Os on Ga's site in beta-Ga2O3 [C2/m] (charge +1, spin 1, on the Ga site with 6 O at a mean 2.00 Å, about Cs symmetry, nucleus: Ga with 6 O at 1.92 to 2.09 Å, 3.11 Å from the atom with the most spin, mean of 2 alike) was studied in DD-PBE0 on HSE06 geometries (remark: the isotropic part lacks core polarization), where its A_iso(⁶⁹Ga) equals -13.2 MHz and its b(⁶⁹Ga) (axial hf term, A∥ = a + 2b) equals 0.44 MHz.

A pair made of an interstitial Li atom and Mn incorporated on the Ga sublattice in GaN (gallium mononitride) (charge 0, spin 5/2, about Cs symmetry, nucleus: Ga with 4 N at 1.91 to 1.97 Å, 3.04 Å from the atom with the most spin) was studied in PBEsol on HSE06 geometries (remark: the isotropic part lacks core polarization), where its A_iso(⁶⁹Ga) equals 10.8 MHz and its b(⁶⁹Ga) (axial hf term, A∥ = a + 2b) equals 0.78 MHz.

Within r²SCAN on HSE06 geometries, Ti on Ga's site in zinc-blende GaP [F-43m] (charge 0, spin 1/2, about D2 symmetry, nucleus: Ga with 4 P at 2.36 to 2.37 Å, 3.88 Å from the atom with the most spin, mean of 4 alike) (remark: the isotropic part lacks core polarization; in a test radical the isotropic part was over 25% off the all-electron value) is found to have an A_iso(⁶⁹Ga) of 3.43 MHz and a b(⁶⁹Ga) (axial hf term, A∥ = a + 2b) of -0.49 MHz.

Within DD-PBE0 on HSE06 geometries, a pair made of an As monovacancy and Si incorporated on the As sublattice in GaAs (gallium monoarsenide) (charge +1, spin 1/2, about Cs symmetry, nucleus: Ga with 4 As at 2.45 to 2.48 Å, 4.03 Å from the atom with the most spin) (remark: this charge is never the stable one; the isotropic part lacks core polarization) is found to have an A_iso(⁶⁹Ga) of 57.1 MHz and a b(⁶⁹Ga) (axial hf term, A∥ = a + 2b) of 4.09 MHz.